| Crystal | Symmetry | System | Theory | Result |
|---|---|---|---|---|
| monoclinic ordered Ga0.4Al0.6P | Cm | on the lattice of Ga2Al3As5 | r2SCAN | lowest ω_opt(Γ) (< 0 if imaginary) 99.35 cm-1; direction-averaged optical dielectric constant 8.527; static refractive index n(0) averaged over directions 2.920 |
| orthorhombic Rb2PdF3Br | Amm2 | - | PBEsol | Debye temperature derived from elastic moduli 172.1 K |
| TiPdIrAu | I-4m2 | - | HSE06 | calculated VBM–CBM gap 0.00 eV |
| tetragonal ZnSc2InN | P4/mmm | - | HSE06 | mean atomic volume 16.8 Å3/atom |